Calculated properties

| Compound | Symmetry | Method | Remark | Result |
|---|---|---|---|---|
| MgGeAl2In2S8 | Cm, No. 8 | MS-B86bl | doubtful: it includes the strain energy of another functional's geometry | ΔHf -0.7 eV atom⁻¹ |
| Ca3GeO5 | I4/mcm, No. 140 | DD-PBE0 | - | calculated smallest direct gap 5.385 eV |